Computed values

crystal & space group & functional & result & observed \\
\hline
copper oxychloride & P2$_1$/m & r2SCAN+U+rVV10 & energy above the convex hull 6 meV/atom; theoretical density 3.70 g/cm3 & density = 3.598 g/cm³ (botallackite, from X-ray cell) \\
Ba$_2$InSn$_2$ & C2/m & r2SCAN & In-site V$_{zz}$ 2.21 ×10²¹ V/m²; η of the EFG at In 0.58; abs(C$_Q$) for In 41.2 MHz; In NQR frequency ν$_{NQR}$ (highest line) 6.69 MHz & - \\